Simulation summary

* amorphous In-Ga-Zn-O (In:Ga:Zn = 1:1:2), O atom (bonded to 1 In, 1 Ga and 1 Zn; to 1 In, 1 Ga and 2 Zn without the defect; 3.16 Å from the defect) at an O vacancy with one H 4.8 Å away (charge -1; as H on metal; the missing O was bonded to 1 In and 2 Zn; the metals nearest to the vacant site are In at 1.4 Å, Zn at 2.0 Å, Zn at 2.5 Å, Zn at 3.1 Å and Zn at 3.3 Å): r²SCAN (remark: not checked against measurements; a learned potential made the glass; metals trap two of the electrons, and in HSE06 such forms are almost never as stable as charge +1; without the cell's charged background, about 0.2 eV higher per unit of positive charge; with the core hole its sign may differ) initial-state O 1s binding-energy shift (relative to its element's mean in the defect-free film) -0.66 eV, initial-state O 1s binding-energy shift (relative to the same atom without the defect) -0.18 eV
* O₃ on GaN(101̄0) capped by one F per surface Ga and one H per surface N, non-dissociative adsorption, θ = 1.01 nm⁻²: r2SCAN+rVV10 deformation energy of the surface 0.01 eV, deformation energy of the adsorbate 0.00 eV, interaction energy of the deformed adsorbate and surface -0.47 eV, nonlocal dispersion term of the adsorption energy -0.16 eV, zero-point energy change on adsorption 0.03 eV, highest harmonic wavenumber of the adsorbate 1244 cm-1
* amorphous In-Zn mixed oxide with a molar In-to-Zn ratio of 2:1, O atom (bonded to 3 In and 1 Zn; 3.14 Å from the defect) at two interstitial H from a split H2 (charge 0; as one H on metal and a hydroxyl; the metals nearest to either H are Zn at 1.6 Å, Zn at 2.4 Å, In at 2.5 Å, Zn at 2.6 Å and In at 2.7 Å): LAK on r2SCAN geometries (remark: such values missed their lab check; a learned potential made the glass) quadrupole coupling C_Q of ¹⁷O 0.85 MHz
* Al₂O₃/GaN(0001) interface, Al atom (bonded to 4 O at 1.73 to 1.82 Å; 4.1 Å from the defect's centre; 4.6 Å into the amorphous Al2O3 from the interface at the Ga face (0001) of GaN) at interstitial H (charge -1; 3.3 Å into the amorphous Al2O3 from the interface at the Ga face (0001) of GaN) in a stack: r2SCAN ΔSCF on HSE06 geometries (remark: atoms' shifts narrowly missed their lab check; one small model of the interface; the glass has partly ordered; includes a wider rearrangement of the stack; the frozen core made Al's shifts 12% off in test molecules) core-level Al 2p binding-energy shift (relative to the mean line inside the amorphous Al2O3 without the defect) -0.19 eV
* monoclinic ZrO₂, Al-Si pair (Al(Zr)–Si(Zr)), defect charge of -1: r²SCAN (remark: such values missed their lab check) initial-state O 1s binding-energy shift from the perfect crystal (one atom 0.9 Å from the defect's centre) 0.09 eV, initial-state O 1s binding-energy shift from the perfect crystal (one atom 1.9 Å from the defect's centre) -0.46 eV, initial-state O 1s binding-energy shift from the perfect crystal (one atom 2.2 Å from the defect's centre) -0.46 eV, initial-state O 1s binding-energy shift from the perfect crystal (one atom 2.5 Å from the defect's centre) 0.26 eV, initial-state O 1s binding-energy shift from the perfect crystal (one atom 2.6 Å from the defect's centre) -0.50 eV, initial-state O 1s binding-energy shift from the perfect crystal (one atom 2.7 Å from the defect's centre) -0.47 eV
* amorphous In-Zn mixed oxide with a molar In-to-Zn ratio of 1:2, In atom (bonded to 6 O; 3.44 Å from the defect) at an O vacancy (charge +2; the missing O was bonded to 2 In and 2 Zn; nearest metals Zn at 1.7 Å, In at 2.2 Å, In at 2.3 Å, Zn at 2.9 Å and Zn at 3.2 Å): HSE06 on r2SCAN geometries (remark: such values missed their lab check, which had only other elements; a learned potential made the glass) quadrupole coupling C_Q of ¹¹⁵In -161 MHz
* C (Fd-3m), Ge on C's site next to interstitial C, charge -1, spin 1/2, about Cs symmetry, nucleus: C with 4 C at 1.38 to 1.55 Å, 1.38 Å from the atom with the most spin: HSE isotropic ¹³C hyperfine coupling a -24.0 MHz, axial ¹³C hyperfine coupling b (A∥ = a + 2b) -1.72 MHz, net spin on the atom (in its Voronoi cell) 0.003 electrons, net s spin on the atom (in its PAW sphere) -0.004 electrons, net p spin on the atom (in its PAW sphere) -0.015 electrons
* amorphous InGaZnO₄ with 6.9 OH groups per square nanometer, reaction O-H* + O-Ta(NtBu)(NEt2)2* → (O)2Ta(NtBu)(NEt2)* + HNEt2 (later ligand exchange; following O-H* + Ta(NtBu)(NEt2)3 → O-Ta(NtBu)(NEt2)2* + HNEt2; the grafted Ta is bonded to two O of the surface), 1.16 nm² supercell: transition-state theory on r2SCAN+rVV10 (remark: this method missed its lab check on barriers; a higher saddle may lie on the way; a lower path may exist; one patch of a glass that a learned potential made; the products lie above the transition state) log10 of the rate constant of crossing the barrier in s⁻¹ (100 °C) 0.6, log10 of the rate constant of crossing the barrier in s⁻¹ (200 °C) 3.1, log10 of the rate constant of crossing the barrier in s⁻¹ (300 °C) 4.7, log10 of the rate constant of crossing the barrier in s⁻¹ (400 °C) 5.8
* extra Rh atom in OSG (SiCOH) with a CH3:Si ratio of 1:3, net charge -1, Fermi energy at midgap, cell average over ground-state sites: PBEsol on r2SCAN geometries (remark: not checked against measurements; the glass is a bond-switching model) solution energy (against bulk Rh) 4.70 eV, solution energy (against a free Rh atom) -1.98 eV
* bare Al(111), F atom (bonded to Al of the surface; one of 2 alike) of reacted MoF6 (split into F4Mo (on Al) and 2 × F (on Al)), coverage 0.91 per nm²: r2SCAN on r2SCAN+rVV10 geometries (remark: other products may be lower) Bader charge of F (ground state) -0.88 e, Bader charge of F (with the core hole, counting its charge) -0.07 e, adsorbate's gain of Bader electrons with the core hole (which overstates the charge transfer) 0.34
* amorphous In-Ga oxide (In:Ga = 1:5), Ga atom (bonded to 5 O; 3.90 Å from the defect) at interstitial H (charge -1; as a hydroxyl; nearest metals Ga at 2.2 Å, Ga at 2.4 Å, In at 2.7 Å, In at 3.0 Å and Ga at 3.2 Å): r²SCAN (remark: not checked against measurements; a learned potential made the glass; metals trap two of the electrons, and in HSE06 such forms are almost never as stable as charge +1; includes a lasting rearrangement of the glass; without the cell's charged background, about 0.2 eV higher per unit of positive charge; with the core hole its sign may differ) initial-state Ga 1s binding-energy shift (relative to its element's mean in the defect-free film) 0.04 eV, initial-state Ga 1s binding-energy shift (relative to the same atom without the defect) -0.04 eV
* amorphous In-Ga-Zn-O (In:Ga:Zn = 5:1:6), O atom (bonded to 3 In; 3.02 Å from the defect) at an O vacancy (charge +2; the missing O was bonded to 1 In and 2 Zn; nearest metals In at 2.2 Å, Zn at 2.7 Å, Zn at 2.8 Å, Zn at 2.8 Å and Zn at 3.0 Å): r²SCAN (remark: such values missed their lab check; a learned potential made the glass; includes a lasting rearrangement of the glass) quadrupole coupling C_Q of ¹⁷O 5.32 MHz, field-gradient asymmetry η 0.54
* wurtzite AlN (P63mc), Ca on Al's site next to interstitial H, charge +1, spin 1/2, about C1 symmetry, nucleus: Ca with 5 N at 2.17 to 2.86 Å, part of the defect, 2.24 Å from the atom with the most spin: PBEsol on HSE06 geometries (remark: the isotropic part lacks core polarization) isotropic ⁴³Ca hyperfine coupling a 3.03 MHz, axial ⁴³Ca hyperfine coupling b (A∥ = a + 2b) -6.64 MHz
* Si dangling bond (backed by three C) with added SH near the interface of SiO2 on the polar faces of 4H-SiC (model 3), 0.7 Å into the 4H-SiC from its (0001) silicon-face interface with SiO₂ (interface 1): HISS (remark: one site in one model; one charge is only metastable; a lower structure may be missing; the passivant also bonds to other atoms; its rebonding leaves an atom further out short of a bond; its depth differs with its charge; the same calculation in HSE06 missed its lab check) transition level above valence band of 4H-SiC (+2/0) -0.03 eV
* HfSiO4 (I41/amd), Fe on Hf's site, net spin 5 μB at charge -1 and 4 μB at charge -2: HISS (remark: such values missed their lab check) emission width at 0 K (electron capture at charge -1) 0.59 eV, emission width at 0 K (hole capture at charge -2) 0.58 eV
* orthorhombic Hf₀.₅Zr₀.₅O₂ thin film between (111)-oriented TiN electrodes, F on O's site (1.1 Å outside the electrode's outer plane that the polarization points towards; nearest its centre are F at 0.0 Å, Zr at 2.2 Å and Ti at 2.2 Å) in a stack: PBEsol on r2SCAN geometries (remark: atoms' shifts narrowly missed their lab check; one small model of the interface; includes a wider rearrangement of the stack; atoms move off their sites; the stack's own moments are left out) initial-state N 1s binding-energy shift caused by the defect (one atom 2.8 Å from the defect's centre, the lower in value of 2 sorts there) -0.11 eV, initial-state N 1s binding-energy shift caused by the defect (one atom 2.8 Å from the defect's centre, the higher in value of 2 sorts there) -0.04 eV, initial-state O 1s binding-energy shift caused by the defect (one atom 2.9 Å from the defect's centre) 0.02 eV, initial-state N 1s binding-energy shift caused by the defect (one atom 3.0 Å from the defect's centre) -0.48 eV, initial-state O 1s binding-energy shift caused by the defect (one atom 3.0 Å from the defect's centre, the lower in value of 2 sorts there) 0.05 eV, initial-state O 1s binding-energy shift caused by the defect (one atom 3.0 Å from the defect's centre, the higher in value of 2 sorts there) 0.23 eV